Computed values

interstitial oxygen close to the interface between Al2O3 and Al0.25Ga0.75N(0001) (4.8 Å into the Al0.25Ga0.75N from interface 1, the Ga face, (0001), of Al0.25Ga0.75N against Al2O3, bonded to 2 Al + 2 Ga at charge +2, bonded to 3 Al at charge -2) was studied in hybrid DFT (HSE06) (remark: one site in one model; a metastable level; includes a wider rearrangement of the stack; the defect moves or rebonds away from this site; this method missed its lab check), where its thermodynamic charge-state transition energy (+2/+1) from the valence band top of Al0.25Ga0.75N equals 1.43 eV, its E_c − E(+2/+1), Al0.25Ga0.75N equals 2.29 eV, its +2/+1 CTL referenced to the VBM of amorphous Al2O3 equals 1.64 eV, its thermodynamic transition level (+2/+1), energy below the conduction band minimum of amorphous Al2O3 equals 3.80 eV, its thermodynamic charge-state transition energy (+1/0) from the valence band top of Al0.25Ga0.75N equals 0.96 eV and its E_c − E(+1/0), Al0.25Ga0.75N equals 2.75 eV.

Within RPBE//r²SCAN+rVV10, the reaction Zn-O-H* + Zr(NMe2)4 → Zn-O-Zr(NMe2)3* + HNMe2 (next cycle's ligand exchange; following O-H* + ZnMe2 → O-ZnMe* + CH4 and then O-ZnMe* + H2O → O-Zn(OH)* + CH4; the grafted Zn is bonded to one O and one OH of the surface) on α-cristobalite SiO2(101) with 4.9 single silanols per nm² (1.63 nm² cell) (remark: r2SCAN+rVV10 missed its lab check on barriers; a barrierless path may exist) is found to have a ΔE‡ relative to the adsorbed reactants of 0.00 eV, a TS energy relative to isolated reactants of 0.00 eV, a reverse barrier from the adsorbed products of 1.23 eV and an overall energy barrier including desorption (largest rise from any state to a subsequent one) of 0.26 eV.

Within r²SCAN-D4/SMD//B3LYP-D4, the OH⁻-induced splitting of the Si–Si linkage in SiF3-SiH3 (a molecular model of silicon) in water with N(CH3)4⁺ present (3 further explicit waters, etchant at 1 mol/L, its parts already together, an alternative to the lowest path found, associative path) (remark: this method missed its lab check; rough, as a constrained structure stands in for a saddle) is found to have a maximum Gibbs energy rise from the reactants or any minimum to a later transition state at 25 °C of 72.2 kJ/mol.

substitutional Ag on the Mo site in freestanding 2H-MoTe2 monolayer was studied in dielectric-dependent range-separated hybrid r²SCAN (remark: the defect holds the carrier little better than the perfect sheet does; such values missed their lab check), where its E(−/2−) - E_VBM equals 1.86 eV, its E_CBM - E(−/2−) equals 0.04 eV and its ε(-1/-2) vs. vacuum equals -3.53 eV.

Within r²SCAN on HSE06 geometries, Ga on Al's site next to Hf on Al's site in θ-Al2O3 [C2/m] (charge 0, spin 1/2, on the Al site with 4 O at a mean 1.77 Å and the Al site with 6 O at a mean 1.93 Å, about C1 symmetry, nucleus: Hf with 6 O at 2.02 to 2.25 Å, part of the defect and with the most spin) (remark: hardly checked against measurements for such a metal; this charge is never the stable one; the orbital term is left out, and may be large; the isotropic part lacks core polarization) is found to have a ¹⁷⁷Hf Fermi contact hyperfine interaction of 205 MHz and an axial part (A∥ − A_iso)/2 of the ¹⁷⁷Hf hyperfine tensor of 7.73 MHz.

Within PBEsol on HSE06 geometries, a Ta–Sc defect pair (Ta_Hf–Sc_Hf) in monoclinic HfO2 (charge +1, spin 1/2, about C1 symmetry, nucleus: O with 3 Hf at 2.04 to 2.15 Å, 2.76 Å from the atom with the most spin) is found to have an a_iso(¹⁷O) of -4.99 MHz, an axial component of the ¹⁷O hyperfine tensor, (A∥ − A_iso)/2 of -12.1 MHz, a ¹⁷O nuclear quadrupole coupling e²Qq/h of -1.22 MHz and an atomic spin population (Voronoi partitioning) of 0.077 electrons.

(MeCp)PtMe3 on the bare (100) face of Cu (coverage 0.99 per nm², intact) was studied in r²SCAN+rVV10 (remark: partly dissociated, with a bond stretched by over 18%), where its shortest bond from adsorbate Pt to surface Cu equals 2.61 angstrom, its shortest bond from adsorbate C to surface Cu equals 2.17 angstrom, its largest change in Pt–C bond distance upon adsorption equals 2.186 angstrom, its largest Δd(C-C) on adsorption equals 0.066 angstrom and its largest change in C–H bond distance upon adsorption equals 0.018 angstrom.

Within RPBE//r²SCAN+rVV10, the reaction W(CO)5* → W(CO)4* + CO* (further dissociation; following W(CO)6 → W(CO)5* + CO*; the grafted W is bonded to four Pt of the surface) on clean (111) surface of Pt (1.07 nm² cell) (remark: not checked against measurements; its electronic state is in doubt) is found to have an activation energy of 0.11 eV and a ΔE‡_rev of 0.17 eV.

Within hybrid DFT (HSE06), oxygen interstitial (O_i) in a-In-Ga-Zn-O with In:Ga:Zn = 2:1:3 (at a site where it rests at charge 0 as a peroxide ion, with O bonded to Zn at 1.98 Å, Zn at 2.06 Å, Zn at 2.07 Å, and O bonded to Zn at 1.92 Å, In at 2.20 Å, Fermi level at the conduction band minimum, against ½O2) (remark: a learned potential made the glass; not checked against measurements, and a related check on crystals missed; one site in one model) is found to have an E_form, charge state 0 of 0.63 eV and an E_form, charge state -2 of -0.96 eV.

Within HISS, a regular Si-O bond near the interface of amorphous Hf0.5Zr0.5O2 on amorphous SiO2 (1.5 Å into the amorphous SiO2 from interface 1, total charge 0, reaction: Si-O + H2 → Si-H + H-O) (remark: one path at one site in one model; not checked against measurements) is found to have an initial-state energy relative to the isolated neutral site and gas-phase H2 of 0.64 eV, an E_TS relative to neutral site + H2(g) of 1.50 eV and a formation energy of the final state from the neutral site and gas-phase H2 of 0.33 eV.

Within RPBE//rev-vdW-DF2, the reaction Ni(tmeda)Cl* → Ni(tmeda)* + Cl* on Ni(111) (tmeda: tetramethylethylenediamine) (remark: this method puts whole depositions too far uphill) is found to have a Δ_rE for separately adsorbed species of -0.20 eV.

Within B3LYP-D4/C-PCM, Si–N bond cleavage by aqueous HF2⁻ in the silicon nitride cluster model SiF3-NHSiH3 (4 further explicit waters, etchant at 1 mol/L, associative path) (remark: this method missed its lab check; ωB97M-V's Si-N barriers are far below those from measured etch rates) is found to have a ΔG(lower → upper point) at T = 25 °C using the barrier-determining pair from ωB97M-V of 28.6 kJ/mol.

the •C≡Si3 defect near the interface of SiO2 on polar-face 4H-SiC in model 3 (0.8 Å into the 4H-SiC from interface 2, the C face, (000-1), of 4H-SiC against SiO2, total charge +1, reaction: C-H + H in a bond of the channel → bare C + H2) was studied in hybrid DFT (HSE06) (remark: one path at one site in one model; the bonds that change differ from those named; this method missed its lab check), where its forward reaction barrier equals 2.45 eV, its energy of the transition state relative to the final state equals 0.23 eV and its ΔE = E_final − E_initial equals 2.22 eV.

Within r²SCAN on r²SCAN+rVV10 geometries, an N atom (bonded to 2 H and C, and to Mo of the surface; donating an H bond to O) of intact adsorbed (3-aminopropyl)triethoxysilane on bare Mo(110) slab (coverage 0.65 per nm²) is found to have a N Bader charge (ground state) of -1.26 e, a Bader atomic charge q(N) in the core-hole final state, hole charge counted of -1.31 e and a Bader electrons gained by the adsorbate upon core-hole creation (overestimates the charge transfer) of 0.51.

Within rev-vdW-DF2, Al 3-mer on clean Si(100) reconstructed p(2×2) with buckled dimers (lowest form found, unreacted with the surface) (remark: the same calculation in r2SCAN+rVV10 missed its lab check) is found to have a −E_form per atom of the adsorbed cluster, relative to isolated adatoms (positive = stable) of 0.48 eV and a binding energy of one atom to the rest of the adsorbed cluster, relative to an isolated adatom (positive if bound) of 0.51 eV.

A Ga atom (with a share of the trapped electrons; neighbours O at 1.86, 1.91 and 1.93 Å; nearest metal Ga at 2.54 Å; 3.04 Å from the defect) at interstitial H (charge -1; as a hydroxyl; nearest metals Ga at 2.3 Å, Ga at 2.3 Å, Zn at 3.0 Å, Ga at 3.0 Å and Ga at 3.1 Å) in amorphous Ga-Zn-O with Ga:Zn = 5:1 was studied in LAK on r²SCAN geometries (remark: such values missed their lab check; a learned potential made the glass; the structure isn't a minimum in HSE06; metals trap two of the electrons), where its quadrupole interaction constant C_Q of the ⁷¹Ga nucleus equals -19.5 MHz and its quadrupole asymmetry parameter η equals 0.38.

Within ωB97M-V/SMD//B3LYP-D4, Si–Ge bond cleavage in Si(OH)3-GeH3 (a cluster model of SiGe) by aqueous F⁻ in the presence of NH4⁺ (3 further explicit waters, etchant at 1 mol/L, its parts already together, associative path) (remark: this method missed its lab check) is found to have a relative free energy of the product complex (PC) at 25 °C, with the sum of the isolated reactants set to zero of -77.9 kJ/mol.

Within DFT (PBEsol), O in an interstitial site at the (11-21) twin boundary of WC-structured TaN (one solute atom per 0.66 nm²) (remark: not checked against measurements) is found to have a Δ(2γ_int) per solute atom in the Rice-Wang model, solute at its most stable site on either fracture surface (negative = embrittling) of -4.30 eV.

A N–Ga defect pair (N_As–Ga_As) in zinc blende GaAs [F-43m] (charge 0, spin 1, about Cs symmetry, nucleus: Ga with 4 Ga at 2.44 to 2.59 Å, part of the defect and with the most spin) was studied in DD-PBE0 on HSE06 geometries (remark: the ground state is unsure), where its atomic spin population (Voronoi partitioning) equals 0.472 electrons.

The reaction Hf(NMe2)4 → Hf(NMe2)3* + NMe2* (dissociative adsorption) on bare rutile SnO2(110) (1.29 nm² cell) was studied in r²SCAN+rVV10 (remark: an electron probably moves on adsorption; charge probably enters the slab's conduction band, so it's sensitive to the k-mesh and method; sensitive to the slab's thickness; the surface has already gained unpaired spins), where its ZPE correction to the adsorption energy of the unreacted adsorbed state equals -0.02 eV.

an intact Si-N bond near the Si4O5N2/Si interface on the (001) face (0.9 Å into the Si from interface 1, total charge 0, reaction: Si-N + H2O → Si-OH + H-N) was studied in hybrid DFT (HSE06) (remark: one path at one site in one model; the bonds that change differ from those named; not checked against measurements), where its forward reaction barrier equals 3.86 eV, its energy of the transition state relative to the final state equals 2.37 eV and its ΔE = E_final − E_initial equals 1.49 eV.

Within ωB97M-V/SMD//B3LYP-D4, the aqueous cleavage of the Si-O bond of Si(OH)2-O in the ring Si(OH)2O(SiH2O) (a cluster model of strained SiO2) by F⁻ with NH4⁺ (3 further explicit waters, etchant at 1 mol/L, its parts already together, associative path) (remark: this method missed its lab check) is found to have a gas-phase electronic contribution to ΔG‡ at 25 °C of -86.6 kJ/mol, a contribution of implicit solvation to the free energy of activation at 25 °C of 37.5 kJ/mol, a ΔZPVE term in ΔG‡ (25 °C) of 12.1 kJ/mol, a thermal enthalpy contribution to the Gibbs free energy of activation at 25 °C of -2.3 kJ/mol and a −TΔS contribution to ΔG‡ at 25 °C of 58.4 kJ/mol.

Within LAK on r²SCAN geometries, a Zn atom (bonded to 4 O; 3.94 Å from the defect) at an O vacancy (charge 0; the missing O was bonded to 1 Ga and 2 Zn; nearest metals Zn at 1.3 Å, Ga at 1.6 Å, Ga at 2.8 Å, Zn at 2.9 Å and Zn at 3.4 Å) in a-In–Ga–Zn–O with cation ratio In:Ga:Zn = 1:3:6 (remark: such values missed their lab check; a learned potential made the glass) is found to have a C_Q (e²qQ/h) of ⁶⁷Zn of -23.8 MHz.

An O atom (bonded to 1 In, 1 Ga and 2 Zn; 3.12 Å from the defect) at interstitial H (charge -1; as H on metal; nearest metals In at 2.0 Å, In at 2.0 Å, Zn at 2.6 Å, Zn at 3.0 Å and Ga at 3.2 Å) in a-In–Ga–Zn–O with cation ratio In:Ga:Zn = 5:1:3 was studied in DFT (r2SCAN) (remark: such values missed their lab check; a learned potential made the glass; usually not the lowest form at this charge), where its ¹⁷O NMR quadrupolar coupling parameter C_Q equals -2.50 MHz and its quadrupole asymmetry parameter η equals 0.66.